[r²SCAN+rVV10] TaMoSe4 (space group P-6m2): volume per atom = 21.6 A^3/atom
[GGA-PBE] Ga2SiO5 (space group Pnnm), +1% biaxial strain in the (010) plane: volume per atom = 12.3 A^3/atom